Simulation summary

1. La2Pd5P2 [P4/mmm]: SCAN+rVV10 density of electronic states g(E) within roughly 0.4 eV on either side of the Fermi level 0.285 states/eV per atom
2. cubic Zr4N [Pm-3m, no. 221]: HSE density of electronic states g(E) within roughly 0.4 eV on either side of the Fermi level 0.687 states/eV per atom
3. rhombohedral Sc2SbTe [R-3m, no. 166]: LDA density of electronic states g(E) within roughly 0.4 eV on either side of the Fermi level 0.550 states/eV per atom
4. tetragonal Ru2SrGeP [I4mm, no. 107]: rev-vdW-DF2 density of electronic states g(E) within roughly 0.4 eV on either side of the Fermi level 0.454 states/eV per atom